DFT results

We ran GGA-PBEsol on MnFe14Si [Cmmm, #65] (+2.25% [100] uniaxial strain) and found that its DOS near EF (about ±0.4 eV) is 1.024 states/eV per atom, its spin polarization P close to the Fermi level is 26.49 %, its largest atomic spin magnetic moment is 2.268 μB, its ΔE vs. the undeformed cell is 2.759 meV atom⁻¹ and its uniaxial stress (tension positive) is 3.521 GPa.
We ran r²SCAN on Nb6Cr5Ni [Immm] and found that its DOS near EF (about ±0.4 eV) is 0.905 states/eV per atom.
When Al3Se2S [C2/m, #12] (Immm ordering) is calculated with HSE, the DOS near EF (about ±0.4 eV) is 0.327 states/eV per atom.
When C26H12Br4GaS14 [P2_1/m, #11] (+1.6% equibiaxial strain in (001), other strain components zero) is calculated with SOGGA, the DOS near EF (about ±0.4 eV) is 0.058 states/eV per atom.
We ran OFR2 on TaNbAu6Zn4 [P4/mmm, #123] and found that its DOS near EF (about ±0.4 eV) is 0.409 states/eV per atom.
When MnAu8Cu2 [C2/m, #12] ((100) plane strained biaxially by +1.5%) is calculated with r²SCAN, the DOS near EF (about ±0.4 eV) is 0.294 states/eV per atom, the spin polarization P close to the Fermi level is -3.79 %, the largest atomic spin magnetic moment is 4.373 μB, the ΔE vs. the undeformed cell is 2.369 meV atom⁻¹ and the average in-plane stress (σxx + σyy)/2 (tensile > 0) is 1.420 GPa.
When La2Mn2O5 [Pbam, #55] (lattice fixed to that of La2Cu2O5) is calculated with GGA-PBEsol, the DOS near EF (about ±0.4 eV) is 0.353 states/eV per atom, the spin polarization P close to the Fermi level is -44.15 % and the largest atomic spin magnetic moment is 3.213 μB.
We ran r²SCAN on HfTa2Mn3 [I4/mmm, #139] (I4/mmm ordering, 67% unlike pairs) (remark: doubtful: the cells may be in different spin or electronic states, so their differences needn't come from the stated change) and found that its DOS near EF (about ±0.4 eV) is 0.596 states/eV per atom.
When In9SnBi2 [P4/mmm, #123] ((001) plane strained biaxially by +0.5%) is calculated with DFT-LDA, the DOS near EF (about ±0.4 eV) is 0.500 states/eV per atom.
When HfTiNb2Se2Te6 [P1] is calculated with r²SCAN+D3(BJ)-ATM, the DOS near EF (about ±0.4 eV) is 0.547 states/eV per atom.
We ran GGA-PBEsol on Hf15Ru [Pm-3m] and found that its DOS near EF (about ±0.4 eV) is 1.355 states/eV per atom.
We ran GGA-PBEsol on Cr2MoVN4 [P-6m2, #187] (P-6m2 ordering, 18% unlike pairs) and found that its DOS near EF (about ±0.4 eV) is 0.518 states/eV per atom.